Q: What does PBEsol give for the (11-20) facet of NiAs-type CrSb (P63/mmc, hexagonal) (7.9 Å film)?
A: The WF is 4.5 eV.

Task: estimate the PBEsol result for a thin film exposing the (100) face of SnAlN2Br (about 7 Å thick (on the ordered crystal's own axes), with Cl for the outermost Br).
Answer: WF 5.4 eV

Q: What does PBE give for the (010) facet of monoclinic NbTaP2 (Cm, monoclinic) (6.7 Å film)?
A: The WF is 4.7 eV.

Q: What does PBE+D3(BJ) give for a freestanding sheet of tetragonal MoOS (P4/nmm, tetragonal) (1 layer)?
A: The WF is 5.1 eV.

Q: What does PBE give for Fe substituting for Sn (next to 3 S and 3 Se) in a sheet of Sn3S2Se4 (1 in 9)?
A: The WF is 5.9 eV.

Q: What does PBEsol give for the (0001) facet of rhombohedral Ni2Fe3 (R-3m, rhombohedral) (8.1 Å film)?
A: The WF is 3.9 eV.

Q: What does PBEsol give for a thin film exposing the (110) face of Rh (about 13 Å thick, with Ni for the outermost Rh)?
A: The WF is 4.8 eV.

Task: estimate the rVV10 result for a freestanding sheet of orthorhombic NbScSe2Te2 (Pmn21, orthorhombic) (2 layers) (remark: doubtful).
Answer: WF 5.1 eV